Calculated properties

## OH-covered a-SiO₂ with 4.1 OH sites per nm², reaction (O)2SiHCl* + H2O → (O)2SiH(OH)* + HCl (co-reactant's ligand exchange; following O-H* + SiHCl3 → O-SiHCl2* + HCl and then O-H* + O-SiHCl2* → (O)2SiHCl* + HCl; the grafted Si is bonded to two O of the surface), calculated in a cell of 1.45 square nanometers
RPBE//r2SCAN+rVV10 results
remark: r2SCAN+rVV10 missed its lab check on barriers; one patch of a glass that a learned potential made; the saddle may be that of another motion
activation barrier (largest rise from a minimum to a saddle): 1.05 eV
transition-state energy (relative to the separated reactants): 0.76 eV
reverse barrier (largest rise from a minimum to a saddle): 0.81 eV

## otherwise H-covered GaN(0001), reaction N2H4(g) + CH3* → N2H3* + CH4(g) (exchange with a surface group; the molecule's H atom bonds to the surface group's C atom, and the rest of the molecule stays on the surface) at a surface Ga atom, H on three top atoms in four, a neighbouring Ga bears H, 1.05 nm² cell
rev-vdW-DF2//r2SCAN+rVV10 results
remark: not checked against measurements
activation barrier (from the adsorbed state): 1.40 eV
transition-state energy (relative to the separated reactants): -0.65 eV
reverse barrier (from the adsorbed products): 1.01 eV

## unpassivated GaAs(110) surface, reaction AlMe3 → AlMe2* + Me* (dissociative adsorption), cell cross-section 1.35 nm² parallel to the surface
rev-vdW-DF2//r2SCAN+rVV10 results
remark: r2SCAN+rVV10 missed its lab check on barriers
activation barrier (from the adsorbed state): 0.25 eV
transition-state energy (relative to the separated reactants): -0.70 eV
reverse barrier: 0.35 eV

## bare (110) surface of rutile TiO₂, ligand transfer O* + BF3 → O-BF2* + F*, which hands F to a top Ti atom (originally bonded to 5 O), simulation cell with a 1.15 nm² cross-section parallel to the surface
r2SCAN+rVV10 results
remark: not checked against measurements; no saddle was found; sensitive to the slab's thickness; the barrier from the intact adsorbed state is unknown
activation barrier (from the start of the path): 0.00 eV

## ZnF₂(110) slab with one more ZnF₂ unit, ligand transfer F* + SiCl2(CH3)2 → Cl* + SiFCl(CH3)2, which hands Cl to the added Zn atom (originally bonded to 5 F), simulation cell with a 1.65 nm² cross-section parallel to the surface
HSE06-D3(BJ)//r2SCAN+rVV10 results
remark: r2SCAN+rVV10 missed its lab check on barriers
activation barrier (from the adsorbed state): 0.24 eV
transition-state energy (relative to the separated reactants): -0.79 eV
reverse barrier (from the adsorbed products): 1.04 eV

## hydroxylated monoclinic HfO₂ (1̄11) with terminal and bridging OH densities of 2.3 and 2.3 nm⁻² respectively, reaction O-H* + O-WF5* → (O)2WF4* + HF (later ligand exchange; following O-H* + WF6 → O-WF5* + HF; the grafted W is bonded to two O of the surface), calculated in a cell of 1.31 square nanometers
r2SCAN+rVV10 results
remark: this method missed its lab check on barriers
activation barrier: 1.40 eV
reverse barrier (from the adsorbed products): 0.02 eV
overall barrier (largest rise from any state to a later one, desorption included): 2.09 eV

## H/Si(100)-(2×1) with one H at each end of every dimer, reaction Si-H* + Al(OMe)3 → Si-Al(OMe)2* + MeOH (ligand exchange on a hydrogen-ended surface), calculated in a cell of 1.18 square nanometers
r2SCAN+rVV10 results
remark: not checked against measurements
activation barrier (from the adsorbed state): 0.89 eV
transition-state energy (relative to the separated reactants): 0.27 eV
reverse barrier (from the adsorbed products): 0.88 eV
overall barrier (largest rise from any state to a later one, desorption included): 1.27 eV

## H-terminated Ge(111) (one H per surface Ge atom), etch step (*Ge)GeH3 + HCl(g) → *GeH + GeH3Cl(g) (HCl breaking the last Ge-Ge back bond), computational cell spanning 1.25 nm² in the surface plane
HSE06-D3(BJ)//r2SCAN+rVV10 results
remark: r2SCAN+rVV10 missed its lab check on barriers
activation barrier (from the adsorbed state): 1.61 eV
transition-state energy (relative to the separated reactants): 1.44 eV
reverse barrier (from the adsorbed products): 1.66 eV
overall barrier (largest rise from any state to a later one, desorption included): 1.61 eV

## otherwise clean InP(110), reaction H* + H* → H2(g) (recombinative desorption) at two bonded surface atoms (In-H and P-H), 1.47 nm² cell
ωB97M-V//r2SCAN+rVV10 results
remark: r2SCAN+rVV10 missed its lab check on barriers; a higher saddle may lie on the way
activation barrier: 1.96 eV
reverse barrier (from the adsorbed products): 1.71 eV

## dimerized Si₀.₅Ge₀.₅(100)-(2×1) with all dimer atoms singly capped by hydrogen, etch step (*Si)GeH3 → *SiH + GeH2(g) (GeH2 leaving; once the site has reacted with 2 H2), initial-state bond distances at the Ge site: 1.53, 1.53 and 1.54 Å to H, 2.40 Å to Si, with two of these bonds (1.53, 2.40 Å) breaking, surface cell of 1.22 nm²
r2SCAN+rVV10 results
remark: this method missed its lab check on barriers; a lower path may exist; one random arrangement of the alloy; the products lie above the transition state; the saddle covers only part of the step
activation barrier: 1.39 eV
overall barrier (largest rise from any state to a later one, desorption included): 2.00 eV

## a-Si₃N₄ surface at coverages of 4.3 nm⁻² for NH₂ and 4.3 nm⁻² for NH, etch step (*N)2SiF2 + HCl(g) → (*N)SiClF2 + *NH (HCl breaking the Si-N back bond; once the site has reacted with 1 HF), fourfold-coordinated Si, initially 1.59/1.61 Å from its F neighbors and 1.73/1.75 Å from its N neighbors, 1.73 Å bond dissociates, 1.16 nm² simulation cell
r2SCAN+rVV10 results
remark: this method missed its lab check on barriers; a higher saddle may lie on the way; a proton is already shared or passed in the adsorbed state; its edge-sharing tetrahedra may be unusually reactive; one patch of a glass that a learned potential made; one site of one small amorphous model; the surface is metastable, as it has a lower form
activation barrier (from the adsorbed state): 1.82 eV

## bare wurtzite ZnO(10-10), reaction SiH3(NiPr2) → SiH3* + NiPr2* (dissociative adsorption), 1.34 nm² cell
RPBE//r2SCAN+rVV10 results
remark: r2SCAN+rVV10 missed its lab check on barriers; a barrierless path may exist; a lower path may exist; other bonds change too; the path was followed in a higher electronic state
activation barrier (from an intermediate): 0.41 eV
transition-state energy (relative to the separated reactants): 0.91 eV
reverse barrier (largest rise from a minimum to a saddle): 0.50 eV
overall barrier (largest rise from any state to a later one): 0.91 eV

## bare (110) surface of rutile GeO₂, etch step CF4(g) → CF3 (on 1 O) + F (on 1 Ge) (CF4 breaking its C-F bond), computational cell spanning 1.07 nm² in the surface plane
RPBE//r2SCAN+rVV10 results
remark: not checked against measurements; sensitive to the slab's thickness
activation barrier (from the adsorbed state): 2.12 eV
transition-state energy (relative to the separated reactants): 2.34 eV
reverse barrier: 2.71 eV
overall barrier (largest rise from any state to a later one): 2.34 eV

## 4H-SiC(112̄0) surface covered with H atoms, reaction CH4(g) + H* → CH3* + H2(g) (exchange with a surface group; the two bonds swap partners) at a surface Si atom, calculated in a cell of 1.07 square nanometers
HSE06-D3(BJ)//r2SCAN+rVV10 results
remark: not checked against measurements
activation barrier (from the adsorbed state): 3.50 eV
transition-state energy (relative to the separated reactants): 3.34 eV
reverse barrier (from the adsorbed products): 3.10 eV
overall barrier (largest rise from any state to a later one, desorption included): 3.50 eV

## bare AlSb(110), reaction AsH2C(CH3)3(g) → AsHC(CH3)3* + H* (dissociative adsorption; AsHC(CH3)3 goes to the Al atom and H to the Sb atom) at two bonded surface atoms (bare Al and bare Sb), cell cross-section 1.61 nm² parallel to the surface
RPBE//r2SCAN+rVV10 results
remark: r2SCAN+rVV10 missed its lab check on barriers
activation barrier (from the adsorbed state): 1.19 eV
transition-state energy (relative to the separated reactants): 0.91 eV
reverse barrier: 0.68 eV

## hydroxylated α-Al₂O₃(0001), with 15.3 bridging OH per nm², reaction O-H* + BEt3 → O-BEt2* + C2H6 (first ligand exchange), calculated in a cell of 1.37 square nanometers
HSE06-D3(BJ)//r2SCAN+rVV10 results
remark: r2SCAN+rVV10 missed its lab check on barriers; a higher saddle may lie on the way; other bonds change too
activation barrier (from the adsorbed state): 1.63 eV
transition-state energy (relative to the separated reactants): 0.79 eV
reverse barrier (from the adsorbed products): 2.40 eV
overall barrier (largest rise from any state to a later one, desorption included): 1.63 eV

## clean Al0.25Ga0.75N(0001) with N adatoms, reaction 2 N (adatoms) → N2(g) (desorption of a group V dimer) at two adatoms in neighbouring hollows (bare N and bare N), not counting the cost of moving one adatom there from the 2×2 pattern, 1.04 nm² cell
r2SCAN+rVV10 results
remark: not checked against measurements; a higher saddle may lie on the way; a spin crossing wasn't calculated; its electronic state is in doubt; one random arrangement of the alloy
activation barrier: 2.50 eV

## amorphous Y2O3, reaction Y-O + H2 → Y-H + H-O of one molecule with one Y-O bond, at one 2.29 Å bond picked for a low transition state, with the attacked Y bonded to 6 O, and the leaving O to 3 Y at angles of 104° and 151° to the bond
r2SCAN on r2SCAN+rVV10 geometries results
remark: barely checked against measurements; a learned potential made the glass; probably about 0.2 eV too low, to judge by coupled cluster on molecules; the search is unsure in glasses with a metal; includes the molecule's move from another atom, where it may react more easily; next to no barrier is left with zero-point energy; the attacked bond doesn't fully break
activation barrier (from the molecule's lowest state beside the bond): 0.03 eV

## hydroxylated (110) face of rutile SnO₂ with 4.7 terminal OH and 4.7 bridging OH per nm², reaction O-H* + O-SnBr3* → (O)2SnBr2* + HBr (later ligand exchange; following O-H* + SnBr4 → O-SnBr3* + HBr; the grafted Sn is bonded to one O and one OH of the surface), cell cross-section 1.29 nm² parallel to the surface
HSE06-D3(BJ)//r2SCAN+rVV10 results
remark: r2SCAN+rVV10 missed its lab check on barriers; sensitive to the slab's thickness
activation barrier: 1.17 eV
reverse barrier (from the adsorbed products): 0.02 eV
overall barrier (largest rise from any state to a later one, desorption included): 1.48 eV

## fluorinated m-ZrO₂(1̄11) with 18.0 F/nm², ligand transfer F* + BBr3 → Br* + BFBr2, which hands Br to a top Zr atom (originally bonded to 5 F and 3 O), simulation cell with a 1.33 nm² cross-section parallel to the surface
HSE06-D3(BJ)//r2SCAN+rVV10 results
remark: r2SCAN+rVV10 missed its lab check on barriers; a higher saddle may lie on the way; the starting site has a lower form; the surface is metastable, as it has a lower form
activation barrier (from the adsorbed state): 0.48 eV
transition-state energy (relative to the separated reactants): -0.15 eV
reverse barrier (from an intermediate): 0.26 eV

## hydroxylated (0001) surface of hexagonal La₂O₃ with 10.0 OH groups per nm², reaction O-H* + O-AlMe2* → (O)2AlMe* + CH4 (later ligand exchange; following O-H* + AlMe3 → O-AlMe2* + CH4; the grafted Al is bonded to one O and one OH of the surface), cell cross-section 1.20 nm² parallel to the surface
RPBE//r2SCAN+rVV10 results
remark: r2SCAN+rVV10 missed its lab check on barriers; may be largely strain; other bonds change too
activation barrier: 1.36 eV
reverse barrier (from the adsorbed products): 1.68 eV

## MgCl2(10-14), ligand transfer Cl* + HI → I* + HCl, which hands I to a top Mg atom (originally bonded to 5 Cl), 1.56 nm² cell
HSE06-D3(BJ)//r2SCAN+rVV10 results
remark: r2SCAN+rVV10 missed its lab check on barriers; a lower path may exist; the saddle may be that of another motion
activation barrier (from the adsorbed state): 0.82 eV
transition-state energy (relative to the separated reactants): 0.43 eV
reverse barrier (from the adsorbed products): 0.22 eV